Q: What does PBE+D3(BJ) give for a 2D sheet of 2H-tantalum disulfide (thickness of 2 layers)?
A: The average distance from each atom to its closest neighbor is 2.470 angstrom, the vertical distance between the top and bottom atoms is 9.034 angstrom and the average layer spacing d_avg is 5.889 angstrom.

Q: What does GGA-PBEsol give for Ge₅SnSiC₅ [Pm]?
A: The ΔEf is 0.67 eV/atom.

Q: What does LDA give for the neutral lanthanum vacancy (VLa) in La₂O₃ (lanthanum oxide) [C2/m] ((101̄0)-oriented, in-plane biaxial strain of -2.4%, supercell size 30 atoms)?
A: The average outward breathing displacement of the defect's nearest neighbours is 0.291 angstrom and the maximum host-atom displacement is 0.874 angstrom.

Task: estimate the PET-MAD-S 1.6 (machine-learned potential) result for the (110) surface of NbTaC2 [P4/mmm] (6.7 Å film).
Answer: surface energy 1.55 J/m2